[r2SCAN+rVV10] bare β-Si3N4(0001), band of the umbrella of CH3 bonded to N (mixed with the antisymmetric deformation of CH3 bonded to N; one mode per cell) at the reacting site after the step SiMe3(NMe2) → SiMe3* + NMe2*, 1.5 nm² cell (remark: the product may have lower forms): fraction of the band's vibrational character from the assigned motion = 56 %